trigonal Ga$_{2}$AlAs$_{3}$ [P3m1, No. 156], (11-20) face, 6.0 Å film
functional: LDA
electron affinity: 4.92 eV

AlSb [F-43m], (110) surface, 4.4 Å film
functional: PBE
surface energy: 0.46 J/m2

tetragonal TaCu$_{2}$LaBa$_{2}$O$_{8}$ [P4/mmm, No. 123], Ga substituting for Cu, 1 in 4
functional: PBEsol
density of states within about 0.4 eV of the Fermi level: 0.102 states/eV per atom

Ti2WSi6 [C222], (001) surface, 19.4 Å film
functional: r2SCAN
computed band gap: 0.00 eV

monoclinic Ti$_{2}$FeS$_{4}$ [C2/m, No. 12], (001) face, 10.0 Å film
functional: MACE-MPA-0 (machine-learned potential)
surface energy: 1.28 J/m2

BiSbTe3 [P2/m], sheet, 1 layer
functional: LDA
remark: doubtful: it includes the strain energy of another functional's geometry
formation energy: -0.10 eV/atom

cubic SnGe$_{7}$ [P-43m, No. 215]
functional: GFN1-xTB (tight binding)
bulk modulus: 69 GPa

tetragonal TiHf$_{4}$N$_{5}$ [I4/mmm, No. 139]
functional: PET-MAD-S 1.6 (machine-learned potential)
elastic constant C44: 94.12 GPa
Poisson's ratio (Hill average): 0.260
longitudinal speed of sound in a polycrystal: 5.759 km/s
transverse speed of sound in a polycrystal: 3.279 km/s
elastic Debye temperature: 483.6 K

trigonal Ca$_{6}$As$_{3}$BrCl$_{2}$ [P31m, No. 157]
functional: PET-OMat-S (machine-learned potential)
formation energy: -1.66 eV/atom

monoclinic Ge$_{3}$Si$_{5}$ [Pm, No. 6], Ga substituting for Si (site 5 of 5), 1 in 20
functional: PET-OMAD-S (machine-learned potential)
substitution energy: 0.14 eV

monoclinic Ge$_{2}$SSe [P2$_{1}$/m, No. 11], sheet, 1 layer
functional: SevenNet-l3i5 (machine-learned potential)
remark: doubtful: it includes the strain energy of another functional's geometry
formation energy: -0.20 eV/atom

silicon disulfide, (110) film, about 10 Å thick, with O for the outermost S
functional: HSE06@PBE
ionization potential: 8.40 eV

hcp gold [P6$_{3}$/mmc, No. 194], (0001) face, 12.0 Å film
functional: EAM (force field)
surface energy: 1.19 J/m2
experiment: Au (Fm-3m): mean surface energy 1.41 J/m² (near melting point)

Fe3NiB2 [Fmm2]
functional: MACE-MPA-0 (machine-learned potential)
remark: without LO-TO splitting
highest zone-center phonon: 496 cm-1

wurtzite zinc sulfide, (11-20) face, 7.7 Å film
functional: PET-MAD-S 1.6 (machine-learned potential)
surface energy: 0.49 J/m2

beta-germanium telluride
functional: PBEsol
formation energy: -0.09 eV/atom
experiment: GeTe (R3m): formation enthalpy -33.4 kJ/mol (298 K)

trigonal GaCu$_{2}$ScO$_{4}$ [P-3m1, No. 164], (11-20) face, 6.2 Å film
functional: LDA
ionization potential: 4.90 eV

triclinic Ti$_{6}$ZrHfO$_{16}$ [P1, No. 1]
functional: MACE-MPA-0+D3(BJ) (machine-learned potential)
shear modulus (Hill average): 45.95 GPa
Young's modulus (Hill average): 126.1 GPa
highest zone-centre vibration of the computed cell: 821.4 cm⁻¹
energy of mixing from HfTi3O8 and ZrTi3O8 in the Cm structure: 0.588 meV/atom

hexagonal NbNaSeS [P-6m2, No. 187]
functional: PET-MAD-S 1.6 (machine-learned potential)
shear modulus (Hill average): 45.70 GPa
Young's modulus (Hill average): 113.0 GPa
elastic constant C11: 149.9 GPa
elastic constant C12: 51.26 GPa
elastic constant C13: 31.13 GPa
elastic constant C33: 122.7 GPa

orthorhombic AlIn$_{2}$As$_{2}$Sb [Imm2, No. 44], (100) face, 6.4 Å film
functional: LDA
ionization potential: 5.04 eV

tetragonal FeCdMg$_{6}$O$_{8}$ [P4/mmm, No. 123], neutral O vacancy (next to 6 Mg), 32-atom cell
functional: PBE
mean outward shift of the defect site's first shell of neighbours: 0.035 Å
largest shift of a host atom: 0.039 Å

orthorhombic Sn$_{2}$SiGeO$_{8}$ [Immm, No. 71], Bi substituting for Sn, 25% Bi
functional: PBEsol
lattice constant a: 6.089 Å
lattice constant b: 6.445 Å
lattice constant c: 6.566 Å
mean distance from the doped site to its 6 nearest neighbours: 2.149 Å
change in volume per atom: 3.608 %

Cu [Fm-3m], Hf substituting for Cu, 1 in 27
functional: PBE
density of states within about 0.4 eV of the Fermi level: 0.343 states/eV per atom

monoclinic Na$_{4}$KCl$_{5}$ [C2/m, No. 12]
functional: r2SCAN
lattice constant a: 6.992 Å
lattice constant b: 4.037 Å
lattice constant c: 16.82 Å